First-principles data

compound & symmetry & case & functional & remark & result & measured \\
\hline
Sr$_{3}$SSe$_{2}$ & P-3m1, trigonal & - & HSE06 & - & computed E$_{g}$ (direct) 3.751 eV & - \\
SrNi$_{2}$As$_{2}$ & I4/mmm, tetragonal & - & r2SCAN & - & out-of-plane (c-axis) ρλ product 22.48 10⁻¹⁶ Ω m² & - \\
InAl$_{3}$P$_{3}$Sb & P3m1, trigonal & - & rev-vdW-DF2 & - & lowest zone-centre optic mode frequency (negative when imaginary) 48.18 cm⁻¹ & - \\
Sc2VAlN & P4/mmm & - & PBEsol & without LO-TO splitting & top zone-centre optical mode 639 cm⁻¹ & - \\
AlP & P4$_{2}$/mnm, tetragonal & - & HSE06 & doubtful: it includes the strain energy of another functional's geometry & ΔE relative to the ZB phase 70.53 meV/atom & - \\
MnReIr10 & C2/m & - & HSE06 & - & net magnetization 0.3 μ_B/atom & - \\
AgAlSnS4 & I-4 & +0.8% biaxial strain in the (001) plane & PBEsol & - & lowest zone-centre optic mode frequency (negative when imaginary) 57.67 cm⁻¹; average high-frequency dielectric constant 6.811; polarization-averaged long-wavelength refractive index 2.610; optical birefringence (extraordinary minus ordinary) -0.056 & - \\
Mg$_{2}$Cd$_{3}$HgTe$_{6}$ & P3m1, trigonal & - & r2SCAN & - & lowest zone-centre optic mode frequency (negative when imaginary) 16.62 cm⁻¹; average κ$_{L}$ at 300 K 2.301 W m-1 K-1; κ$_{l}$,avg (300 K, no isotope scattering) 2.339 W m-1 K-1 & - \\
Ba6ZrO8 & Fm-3m & - & r2SCAN+D3(BJ) & - & enthalpy of formation -3.0 eV/atom & - \\
RbTaSe2 & P-6m2 & - & SCAN+rVV10 & - & mean atomic volume 23 A^3/atom & - \\
GeS$_{2}$ & P4$_{2}$/nmc, tetragonal & - & optB88-vdW & - & computed electronic band gap 1.1 eV & GeS2 (phase not stated): band gap 3.4 eV \\
In$_{4}$SbP$_{3}$ & Pm-3m, cubic & on the lattice of In4SbAs3 & r2SCAN & - & mean nearest-neighbour (NN) spacing 2.900 angstrom; P-site bond length averaged over the 6 nearest neighbours 2.900 angstrom & - \\
GaBr & C2/m, monoclinic & on the lattice of GaCl & PET-OMAD-S+D3(BJ) (machine-learned potential) & without LO-TO splitting & top zone-centre optical mode 339 cm⁻¹ & - \\
CsMgZn$_{3}$Bi$_{3}$ & Pmm2, orthorhombic & - & PBEsol & without LO-TO splitting & top zone-centre optical mode 232 cm⁻¹ & - \\
Ba$_{2}$SrCaSe$_{4}$ & Cmmm, orthorhombic & - & HSE06 & - & theoretical density 4.539 g/cm3; mean nearest-neighbour (NN) spacing 3.174 angstrom; lattice parameter a 9.060 angstrom; b-axis lattice constant 12.80 angstrom; unit-cell edge length c 4.531 angstrom; Ba–neighbour distance averaged over the 6 closest atoms 3.203 angstrom & - \\
Cu$_{2}$GaAlO$_{4}$ & P-3m1, trigonal & at 12 GPa & PBEsol & - & lowest zone-centre optic mode frequency (negative when imaginary) 51.40 cm⁻¹; average κ$_{L}$ at 300 K 52.56 W m-1 K-1; 300 K lattice thermal conductivity (LTC) transverse to the c axis 48.34 W m-1 K-1; κ$_{ph}$ ∥ c at 300 K 61.00 W m-1 K-1; κ$_{l}$,avg (300 K, no isotope scattering) 53.55 W m-1 K-1 & - \\
MgCu$_{2}$SiS$_{2}$Se$_{2}$ & Fmm2, orthorhombic & - & r2SCAN & without LO-TO splitting & top zone-centre optical mode 468 cm⁻¹ & - \\
La$_{2}$TiNbGe$_{2}$ & P-4m2, tetragonal & - & MACE-MPA-0 (machine-learned potential) & without LO-TO splitting & top zone-centre optical mode 197 cm⁻¹ & - \\
Ba$_{2}$Zn$_{2}$SiSn & P-6m2, hexagonal & - & vdW-DF & - & compression modulus 35 GPa & - \\
Ti$_{2}$Sn & I4/mmm, tetragonal & on the lattice of Hf2Sn & LDA & - & computed electronic band gap 0.0 eV & - \\
MnN & I4/mmm, tetragonal & - & HSE03 & - & computed electronic band gap 0.0 eV & - \\
YHfCu$_{4}$ & P4/mmm, tetragonal & - & PBEsol & - & lowest zone-centre optic mode frequency (negative when imaginary) 77.79 cm⁻¹; phonon contribution to the basal-plane electrical resistivity at 300 K 19.41 uOhm cm; phonon contribution to the c-axis resistivity at 300 K 76.07 uOhm cm; electron-phonon coupling strength λ 0.316; electronic MFP λ$_{e}$ (T = 300 K) 7.395 nm & - \\
alpha-Li$_{2}$O & - & +3% uniaxial strain along [111] & HSE06@PBE & - & computed E$_{g}$ (direct) 6.905 eV & - \\
Zn$_{6}$S$_{3}$Se$_{2}$Te & P3m1, trigonal & +1.5% biaxial strain in the (0001) plane & r2SCAN & - & mean atomic volume 23 A^3/atom & - \\
TiTa2Sb & Ama2 & - & PET-OMat-S (machine-learned potential) & - & enthalpy of formation -0.2 eV/atom & - \\
RbK4CuSb2 & R-3m & - & HSE06 & - & lowest zone-centre optic mode frequency (negative when imaginary) 37.87 cm⁻¹ & - \\
Ti$_{3}$W$_{2}$ & R-3m, rhombohedral & - & HSE06 & - & density of states within about 0.2 eV of the Fermi energy 0.596 states/eV per atom & - \\
Na4H2ClBr & P2/m & at 6 GPa & HSE06 & - & lattice parameter a 6.200 angstrom; b-axis lattice constant 3.604 angstrom; unit-cell edge length c 6.234 angstrom; theoretical density 2.648 g/cm3; mean nearest-neighbour (NN) spacing 2.461 angstrom; Na-site bond length averaged over the 6 nearest neighbours 2.550 angstrom & - \\
Mg2PtAl & P63/mmc & - & PBEsol & - & lowest zone-centre optic mode frequency (negative when imaginary) 72.92 cm⁻¹ & - \\
InAg$_{3}$ & Pmmm, orthorhombic & - & r2SCAN & - & intrinsic resistivity at 300 K 6 uOhm cm & - \\
Ca4BiSe2I & I4/mmm & - & r2SCAN & without LO-TO splitting & top zone-centre optical mode 210 cm⁻¹ & - \\
Pd$_{5}$Pb & R32, rhombohedral & - & SCAN+rVV10 & - & density of states within about 0.2 eV of the Fermi energy 0.675 states/eV per atom & - \\